DFT results

compound, symmetry, case, method, remark, result
CsLiCuAgBr4, C2, -, MACE-MPA-0+D3(BJ) (machine-learned potential), -, formation energy -1.16 eV per atom
Zr2RuGa8, P4/mmm, "neutral Zr vacancy, 44-atom cell, from the pure elements", DFT-r2SCAN, -, formation energy 2.03 eV
tetragonal Sr2H2BrI, "P4mm, tetragonal", "substitutional Se impurity at the I site, 1 in 8", MGGAC, -, net spin moment of the cell 1 μB
Sr2Pd3InGe4, C222, "Al substituting for Ge (site 2 of 3), 1 in 12", DFT-r2SCAN, -, lattice constant a 6.151 Å; lattice constant b 6.185 Å; lattice constant c 10.85 Å; mean distance from the doped site to its 4 nearest neighbours 2.523 Å; change in volume per atom -0.214 %
rhombohedral In5N2As2Sb(11-20), "R3m, rhombohedral", 4.0 Å film, DFT-HSE06, -, calculated band gap 2.05 eV
monoclinic Ti2VO5, "C2/c, monoclinic", -, DFT-r2SCAN, -, lattice constant a 10.11 Å; lattice constant b 5.041 Å; lattice constant c 7.099 Å
trigonal PtAuGa2, "P-3m1, trigonal", "substitutional Ag impurity at the Au site, 1 in 9", DFT-r2SCAN, -, lattice constant a 3.921 Å; lattice constant c 5.394 Å; mean distance from the doped site to its 8 nearest neighbours 2.741 Å; change in volume per atom 0.114 %
Ag4Cu5, -, "(001)-oriented film, about 12 Å thick ({531} on the underlying cubic axes), with Pt for the outermost Ag", DFT-HSE06, -, work function 4.77 eV
CaPtAl2, -, "(11-20)-oriented film, about 9 Å thick (on the ordered crystal's own axes), with In for the outermost Al", DFT-PBEsol, -, work function 3.83 eV
MoPt6Ni5, -, "(001)-oriented film, about 11 Å thick ({110} on the underlying tetragonal axes)", optPBE-vdW, -, density of states within about 0.2 eV of the Fermi level 1.215 states/eV per atom; spin polarisation near the Fermi level -29.56 %; largest spin moment on one atom 0.470 μB
AgInBi, Immm, "(001) surface, 17.6 Å film", DFT-r2SCAN, -, mean distance to the nearest neighbour 2.948 Å; distance between the film's outermost nuclei 16.19 Å; shortest distance between two atoms 2.877 Å
tetragonal VNi14Ge, "P4/mmm, tetragonal", "neutral Ni vacancy defect (site 2 of 5), 32-atom cell", r2SCAN+rVV10, doubtful, density of states within about 0.4 eV of the Fermi level 0.947 states/eV per atom; spin polarisation near the Fermi level -60.38 %; net spin moment of the cell 12.32 μB; largest spin moment on one atom 0.922 μB
orthorhombic LaRhIn2(0 0 1), "Cmcm, orthorhombic", 11.9 Å film, r2SCAN+SOC, doubtful: it includes the strain energy of another functional's geometry, surface energy 1.17 J/m²
rhombohedral La2FeAlO6, "R-3, rhombohedral", "neutral O vacancy defect, 40-atom cell", DFT-r2SCAN, not the ground state, net spin moment of the cell 18 μB; largest spin moment on one atom 3.881 μB
Cs2Pd3S4, Fmmm, "(110) surface, 8.1 Å film", DFT-r2SCAN, "doubtful: the cells may differ in a second way, such as a distortion that only some of them made, so their differences needn't come from the stated change", distance between the film's outermost nuclei 6.822 Å
Ga2BP3, Cm, "(010) surface, 16.3 Å film", DFT-HSE06, -, electron affinity 4.72 eV